First-principles data

Formula	Symmetry	System	Theory	Remark	Result
Zn2YIn3Ge2N8	C2	-	DFT-r2SCAN	-	mean nearest-neighbour (NN) distance of yttrium for a coordination number of 4 2.215 Å; mean nearest-neighbour (NN) distance of indium for a coordination number of 4 2.151 Å
BaGaZn	Pnma	neutral gallium-site vacancy, 24-atom cell	DFT-HSE06	-	density of states within about 0.4 eV of the Fermi energy 0.486 states/eV per atom
Ti2TaRu6Al3	P-3m1	-	HSEsol	-	density of states within about 0.4 eV of the Fermi energy 0.548 states/eV per atom
InGa2AlAs4	P-42m	Sn substituting for In, 1 in 4	DFT-HSE06	-	calculated largest energy gap near the Fermi level 1.122 eV; calculated E_gap (HOMO-LUMO) 0.000 eV
CsCl-type AlOs(110) surface	-	12.7 Å film	SevenNet-l3i5 (machine-learned potential)	-	surface energy σ 2.25 J m⁻²
PtSe2 (platinum diselenide)	R-3m	two-dimensional (2D) nanosheet, 3 layers	DFT-r2SCAN	-	electron affinity 4.64 eV
BiIrO4	P2_1/c	-	DFT-HSE06	-	density of states within about 0.4 eV of the Fermi energy 0.378 states/eV per atom
Cu3Zn	I4/mmm	zinc-site cadmium, 1 in 9	MACE-MPA-0 (machine-learned potential)	-	energy of substitution 0.64 eV
As2BaHfO8	C2/m	-	DFT-HSE06	-	atomic volume 16.1 A^3/atom
CeRuSn(001) surface	C2/m	9.6 Å film	DFT-HSE06	doubtful	vacuum work function 4.15 eV
La2Ni	C2/m	-	DFT-r2SCAN	doubtful: it relaxed to a cell whose proportions differ from the given one's by over 8%	Debye temperature from elastic constants 148.3 K
chalcopyrite copper indium diselenide	I-42d	copper-site platinum, 1 in 8	DFT-PBEsol	doubtful: it includes the strain energy of another functional's geometry	energy of substitution 1.45 eV
In5PAs4	I4/mmm	-	DFT-HSE06	-	density of states within about 0.2 eV of the Fermi energy 0.453 states/eV per atom
BiFrPb(010) surface	Imm2	7.2 Å film	optPBE-vdW	-	E_vac − E_VBM 3.52 eV
In4SrY3	P4/mmm	neutral antisite yttrium on the indium sublattice, 32-atom cell, from the pure elements	DFT-r2SCAN	doubtful	E_form 1.32 eV
NiP7Zn4	P1	middle pair	DFT (LDA)	doubtful: it includes the strain energy of another functional's geometry	binding energy E_b of the defect pair (negative for attraction) -0.746 eV
AuPd2Se3	P-3m1	neutral palladium self-interstitial, 36-atom cell	r²SCAN+SOC	-	density of states within about 0.4 eV of the Fermi energy 0.340 states/eV per atom
A15 AlV3	-	aluminum-site cobalt, 1 in 8	PBEsol+DMFT	-	largest screened d-shell local moment in the paramagnetic phase 0.434 μB; largest equal-time local magnetic moment of any d shell 1.945 μB
Cd2Zn8Se7STe2	C2	-	DFT-r2SCAN	-	direction-averaged hole mass m_h (harmonic mean) 0.549 m_0; ΔH_mix relative to CdZn4Se4Te (Imm2) and CdZn4S4Te (Imm2) 2.327 meV/atom
In3GaAl2As6	Pm	Zn substituting for Al (site 2 of 2), 1 in 4	r²SCAN+D3(BJ)-ATM	-	energy of substitution 1.20 eV
AuCu2I2Br2	Cmm2	-	GFN1-xTB (tight binding)	-	atomic volume 31.3 A^3/atom
As2In5N2P(100) surface	Imm2	5.9 Å film	SevenNet-0 (machine-learned potential)	-	surface energy σ 0.49 J m⁻²
Bi3SbSc4(010) surface	P2/c	8.3 Å film	DFT-PBEsol	-	surface energy σ 1.00 J m⁻²
Pb4SSnTe4	Cm	-	DFT-HSE06	-	calculated largest energy gap near the Fermi level 0.858 eV; calculated E_gap (HOMO-LUMO) 0.858 eV